First-principles data

According to DFT (PBEsol), FeNi₈Au₂ [#12] (in the unit cell of FeNi₈Cu₂) has a near-Fermi-level density of states (DOS, window half-width ≈ 0.4 eV) of 1.081 states/eV per atom, a near-E_F spin polarization of -46.94 % and a largest atomic spin magnetic moment of 2.650 μ_B.
At the r2SCAN meta-GGA level, TaAu₂ [#191] (remark: without LO-TO splitting) shows an ω_max(Γ) of 174 cm^-1.
At the LC-ωPBE level, CS₂ [#167] (1 GPa) shows a calculated electronic band gap of 8.86 eV.
According to PET-OMat-S (machine-learned potential), Ti4CrMoPt2 [P4/mmm] has a ΔH_f of -0.57 eV atom⁻¹.
According to r2SCAN meta-GGA, In₂Ga₃AlAs₆ [#21] (biaxial ε_∥ = +3%, (001) plane) has a calculated direct gap E_g,dir of 0.365 eV.
According to r2SCAN meta-GGA, Nb₃Cr₂Mo₃ [#71] has a volume per atom of 15.5 A^3/atom.
At the r2SCAN+D3(BJ) level, Zr₃Se₂ [#139] (3 GPa) shows a near-Fermi-level density of states (DOS, window half-width ≈ 0.2 eV) of 0.348 states/eV per atom.
According to DFT (PBEsol), Sr₆AlGaO₂ [#123] (P4/mmm-ordered, unlike-pair fraction 67%) has a volume per atom of 26.4 A^3/atom.
At the r2SCAN-L level, ZrTe [P-6m2] (-1.2% uniaxial strain along [11-20]) shows a near-Fermi-level density of states (DOS, window half-width ≈ 0.2 eV) of 0.158 states/eV per atom, a Fermi-surface average of v_F of 2.552 10⁵ m/s, a strain energy E_s of 1.065 meV per atom and a stress along the uniaxial loading direction (positive for tension) of -1.149 GPa.
At the r2SCAN meta-GGA level, PbHg₃Te₄ [#38] shows a ρ of 7.093 g/cm^3, a mean nearest-neighbor separation of 2.892 Å, a unit cell dimension a of 4.702 Å, a lattice constant b of 9.770 Å, a unit-cell parameter c of 13.45 Å and a ⟨d_NN⟩ (Pb site, 4-fold coordination) of 3.097 Å.
At the r2SCAN+SOC level, Ag3AuIn8 [I4/m] (remark: doubtful) shows a near-Fermi-level density of states (DOS, window half-width ≈ 0.4 eV) of 0.343 states/eV per atom.
At the DFT (PBEsol) level, TaVSi₃C₅ [#8] shows a volume per atom of 11.2 A^3/atom.
According to r2SCAN meta-GGA, PuGe₃ [#221] (remark: not the ground state) has a ΔH_f of -0.43 eV atom⁻¹.
According to PBEsol+DMFT, FeMg₆Ge₂ [#189] ((112̄0) biaxial strain, ε_∥ = -4.5%, ε_⊥ = 0) has a largest persistent d-electron local moment in the paramagnet of 1.482 μ_B, an instantaneous d-shell moment (maximum over sites) of 2.029 μ_B and a quasiparticle mass renormalisation of 3.759.
At the r2SCAN meta-GGA level, SnTe [#216] shows a median of the energy distribution of optical transitions of 2.808 eV and an E − E(NiAs-type) of 246.6 meV per atom.
At the ωB97X level, AlB₂N₂P [#156] shows a calculated direct gap E_g,dir of 6.659 eV.
Measurements on SrTa2O6 (orthorhombic, Pnma) find a band gap of 4.4 eV. According to HLE17, SrTa₂O₆ [#123] has a calculated electronic band gap of 2.32 eV.
At the HSE06+BSE level, Ca₄SnSiO₈ [#65] (in the unit cell of Ca₄SiGeO₈) shows a BSE refractive index at 589 nm of 1.960.
At the MACE-MPA-0 (machine-learned potential) level, Pb₃Zn₂S₅ [#139] shows a lowest Γ-point phonon frequency excluding acoustic modes (imaginary reported as negative) of -170.5 cm^-1.
At the DFT (PBEsol) level, Cd₂Hg₄S₅Se [#156] shows a volume per atom of 25.9 A^3/atom.
At the HSE06 hybrid DFT level, Cd₂Be₃S₅ [#119] shows a ΔH_f of -0.91 eV atom⁻¹.
At the SevenNet-0 (machine-learned potential) level, Ce2S2Cl5 [Cmmm] shows a modulus of rigidity (Hill average) of 9.81 GPa, an E_VRH of 25.83 GPa, a Poisson's ratio ν_H in the Hill approximation of 0.316, a longitudinal wave speed c_L in a polycrystal of 3.618 km s⁻¹, an aggregate shear-wave velocity V_S of 1.877 km s⁻¹ and a Debye temperature from elastic constants of 192.0 K.
At the r2SCAN meta-GGA level, Ga₃SbAs₄ [#156] (in the unit cell of Ga₃AlAs₄) shows a near-Fermi-level density of states (DOS, window half-width ≈ 0.2 eV) of 0.308 states/eV per atom.
According to DFT-LDA, Ti3Ni2Cu [P-3m1] has a near-Fermi-level density of states (DOS, window half-width ≈ 0.2 eV) of 1.299 states/eV per atom.